| Compound | Symmetry | Theory | Remark | Result |
|---|---|---|---|---|
| Gd8Si4O19 | P21 | DFT (r2SCAN) | - | formation energy from the elements -3.50 eV/atom |
| Be4N4Si | Pnnm | hybrid DFT (HSE06) | - | formation energy from the elements -1.18 eV/atom |
| Bi2CsK2O6Sc | P-3 | DFT (r2SCAN) | - | net magnetic moment μ 0.00 μ_B/atom |
| ScSn3 (010) surface | Cmcm | DFT (r2SCAN) | on (010), next to Sn | r2SCAN E_act for surface dissociation of NH3 (gas-phase initial state) 1.23 eV; activation barrier E_a for NH3(ads) dissociation calculated with the r2SCAN functional 1.41 eV; E_TS for NH3 dissociation in r2SCAN 1.23 eV; r²SCAN co-adsorption energy of adjacent NH3 fragments 0.70 eV |